Simulation summary

DFT-r2SCAN gives a Ga atom (bonded to 4 O; to 5 O without the defect; 2.95 Å from the defect) at an O vacancy with two H 4.2 and 7.2 Å away (charge +2; as one H on metal and a hydroxyl; the missing O was bonded to 3 Ga; the metals nearest to the vacant site are Ga at 1.9 Å, Ga at 2.2 Å, Ga at 2.3 Å, Ga at 3.0 Å and Ga at 3.0 Å) in indium gallium oxide (amorphous, 1 In per 5 Ga) (remark: not checked against measurements; a learned potential made the glass; without the cell's charged background, about 0.2 eV higher per unit of positive charge; with the core hole its sign may differ) an initial-state Ga 1s core-level binding energy shift relative to the Ga average in the defect-free film of 0.50 eV and an initial-state contribution to the Ga 1s binding energy shift, referenced to the same atom with no defect present of 0.20 eV.

DFT-r2SCAN predicts that a Ga atom (bonded to 4 O; to 5 O without the defect; 1.82 Å from the defect) at an O vacancy (charge +2; the missing O was bonded to 3 Ga; nearest metals Ga at 1.8 Å, Ga at 2.4 Å, Ga at 2.6 Å, Ga at 2.9 Å and Ga at 3.3 Å) in gallium zinc oxide (amorphous, 5 Ga per 1 Zn) (remark: not checked against measurements; a learned potential made the glass; includes a lasting rearrangement of the glass; without the cell's charged background, about 0.2 eV higher per unit of positive charge; with the core hole its sign may differ) has an initial-state Ga 1s core-level binding energy shift relative to the Ga average in the defect-free film of 0.14 eV and an initial-state contribution to the Ga 1s binding energy shift, referenced to the same atom with no defect present of 0.01 eV.